TiNiB (Cmcm) / DFT-r2SCAN / DOS near EF (about ±0.2 eV) 0.563 states/eV per atom / direction-averaged Drude plasma frequency 4.335 eV / orientation-averaged ρλ product 10.47 10⁻¹⁶ Ω m²
BSiPN4 (No. 146), +4.5% biaxial strain in the (10-10) plane / PBEsol+D3 / E_strain 63.09 meV atom⁻¹ / average in-plane stress (tensile positive) 17.81 GPa
Sn3CGe2 (No. 119) / DFT-HSE06 / average volume per atom 23.9 A^3/atom
TiTa3Zr4Ge4 (No. 121) / AM05 / average volume per atom 18.1 A^3/atom
CaCs2H2F2 (No. 139), at 1 GPa / PBE0+SOC / lowest optical phonon frequency at Γ (imaginary shown as negative) 52.47 cm⁻¹
Nb2TiSrO8 (No. 12), on the lattice of SrGeNb2O8 / HSE12s / lowest optical phonon frequency at Γ (imaginary shown as negative) 58.67 cm⁻¹
Pd4Mo (No. 166), +0.75% biaxial strain in the (0001) plane / MEAM (force field) (remark: without LO-TO splitting) / highest optical phonon frequency at Γ 262 cm⁻¹
In2Ga2AlP5 (R3m) / HLE17 / average electron effective mass 0.12 m_0